Compound; Case; Functional; Remark; Log10 of the net rate per site in s⁻¹, ignoring competing reactions (150 °C); Log10 of the net rate per site in s⁻¹, ignoring competing reactions (250 °C); Log10 of the net rate per site in s⁻¹, ignoring competing reactions (350 °C); Log10 of the net rate per site in s⁻¹, ignoring competing reactions (450 °C)
non-crystalline HfO2 with 6.7 surface OH groups per square nanometer; "reaction MeSO3H → O3SMe* + H* (by O-H scission; MeSO3H = methanesulfonic acid), 10 Pa gas pressure, 1.19 nm² cell"; transition-state theory on optB88-vdW//r2SCAN+rVV10; "r2SCAN+rVV10 missed its lab check on sticking probabilities; no saddle was found; one patch of a glass that a learned potential made; the product can fall back, so it assumes a further step that takes 1 s"; 4.4; 4.1; 1.4; -0.7